First-principles data

| formula | system | method | remark | result |
|---|---|---|---|---|
| NH3 overlayer on C54 TiSi2(131) (mixed Si/Ti termination, a < b < c) | supercell area of 1.11 nm² | harmonic free energies on r2SCAN+rVV10//rev-vdW-DF2 | not checked against measurements; rough, and ignores reactions | equilibrium adsorbate coverage at 200 °C, p(NH3) = 10 Pa 0.9 per nm²; equilibrium adsorbate coverage at 300 °C, p(NH3) = 10 Pa 0.9 per nm²; equilibrium adsorbate coverage at 400 °C, p(NH3) = 10 Pa 0.9 per nm² |
| an adlayer of NO on Si-terminated Mo5Si3(110) | 1.01 nm² cell | harmonic free energies on optB88-vdW//rev-vdW-DF2 | not checked against measurements; rough, and ignores reactions | equilibrium adsorbate coverage at 400 °C, p(NO) = 10 Pa 4.0 per nm² |